First-principles data

r2SCANh gives Sr7PtSn8O24 (P4mm) (remark: without LO-TO splitting) a top optical phonon of 783 cm-1.

hybrid DFT (HSE06) predicts that HfCa2GeO6 (#14) (remark: without LO-TO splitting) has a top optical phonon of 815 cm-1.

hybrid DFT (HSE06) gives MgDy2GeO6 (#14) (remark: without LO-TO splitting) a top optical phonon of 702 cm-1.

DFT (r2SCAN) predicts that two-layer pseudowollastonite (CaSiO3) (C2/c) (remark: without LO-TO splitting) has a top optical phonon of 1171 cm-1.